Computed values

With PBEsol ΔSCF on r²SCAN+rVV10 geometries, we obtain for a surface Mo atom (bonded to 2 O and 10 Mo, and to Cl of the adsorbate; 1.1 Å below the adsorbate-free surface's top heavy atom) beside intact adsorbed AlMe2Cl on O(2×1)/Mo(110) with threefold-hollow adsorption at θ_O = 0.5 (adsorbate coverage of 0.89 per nm²) (remark: its lab check passed, but had no case like this; at best metastable, as a reacted form is lower) a binding energy of the Mo 3d5/2 photoemission line (zero at the Fermi level, calibrated using one measured line) of 228.29 eV and a XPS chemical shift of Mo 3d5/2 from the substrate component of 0.39 eV.